Computed values

Calculations on AgI2K2ORb (#107) with DD-RSH-CAM yield a calculated min. direct gap of 4.857 eV.

Calculations on Ag2Br4Pb (#12) (+0.75% biaxial strain in the (010) plane) with r²SCAN (remark: doubtful: it relaxed to a cell whose proportions differ from the given one's by over 8%) yield a calculated min. direct gap of 2.974 eV.

With HISS, we obtain for Cd2Cs2SnTe4 (#12) a calculated min. direct gap of 2.004 eV.

With HSE, we obtain for As4BIn3 (#25) a calculated min. direct gap of 0.438 eV.

Calculations on AgCl3Mg (#148) with LDA yield a calculated min. direct gap of 3.015 eV.

With LDA (VWN), we obtain for rock-salt quicklime (#225) (-2% biaxial strain in the (111) plane) a calculated min. direct gap of 3.781 eV. Experiment gives unstrained CaO (NaCl structure, Fm-3m) a smallest direct gap of 6.88 eV (2 K, at X).

With vdW-DF-C09, we obtain for Cd3Te4Zn (#38) a calculated min. direct gap of 0.753 eV.

Calculations on Sr2GeO4 (I4/mmm) (+1% biaxial strain in the (001) plane) with HSE yield a calculated min. direct gap of 4.924 eV.

With GW (G0W0@HSE06), we obtain for La2NbAsO8 (I-4m2) (+2% biaxial strain in the (100) plane) a calculated min. direct gap of 7.070 eV.

Calculations on Cs2Se3Ti (#63) (+1% biaxial strain in the (010) plane) with RS-DDH yield a calculated min. direct gap of 2.398 eV.

With HSE, we obtain for MgO3Pd (#148) a calculated min. direct gap of 3.546 eV.

Calculations on Sr4As2ClBr (P2/m) with r²SCAN yield a calculated min. direct gap of 1.716 eV.

With HISS+SOC, we obtain for MgSe4Zn3 (#160) a calculated min. direct gap of 2.855 eV.

With DSH, we obtain for CaAl2O4 (monocalcium aluminate) (#63) a calculated min. direct gap of 7.922 eV.

With HSE, we obtain for As2Ga4PSb (#121) a calculated min. direct gap of 1.290 eV.

Calculations on CsLi2RbSe2 (#99) with DD-RSH-CAM yield a calculated min. direct gap of 4.036 eV.